First-principles data

We ran r2SCAN+rVV10 on LaGeBi (space group Cmcm) and found that its spectral reflectance R(λ) at 450 nm is 49 %, its spectral reflectance R(λ) at 550 nm is 47 %, its spectral reflectance R(λ) at 633 nm is 50 % and its spectral reflectance R(λ) at 650 nm is 51 %. When TiPt$_6$In (space group P4/mmm) is calculated with r²SCAN, the spectral reflectance R(λ) at 450 nm is 66 %, the spectral reflectance R(λ) at 550 nm is 64 %, the spectral reflectance R(λ) at 633 nm is 61 % and the spectral reflectance R(λ) at 650 nm is 60 %. We ran r²SCAN on CaNiRhGe2 (space group I-4m2) and found that its spectral reflectance R(λ) at 450 nm is 44 %, its spectral reflectance R(λ) at 550 nm is 41 %, its spectral reflectance R(λ) at 633 nm is 49 % and its spectral reflectance R(λ) at 650 nm is 51 %. When Cu$_2$AgAu$_2$Al$_2$ (space group C2/m) is calculated with r²SCAN, the spectral reflectance R(λ) at 450 nm is 59 %, the spectral reflectance R(λ) at 550 nm is 63 %, the spectral reflectance R(λ) at 633 nm is 70 % and the spectral reflectance R(λ) at 650 nm is 71 %.